Simulation summary

## amorphous HfO2 surface bearing 6.7 OH groups per nm², reaction O-H* + Hf(NMe2)4 → O-Hf(NMe2)3* + HNMe2 (Hf(NMe2)4 = tetrakis(dimethylamido)hafnium) at a full inhibitor layer of (dimethylamino)trimethylsilane (bound by SiMe3(NMe2) + H* → SiC3H9* + C2H7N; 2.5 per nm²), 1.19 nm² cell
HSE06-D3(BJ)//r2SCAN+rVV10 results
remark: not checked against measurements; a surface atom is drawn up, over an unknown barrier; one patch of a glass that a learned potential made
ΔE_r for forming the adsorbed products from the non-interacting reactants: -0.46 eV
overall reaction energy, separated reactants to separated products: -0.21 eV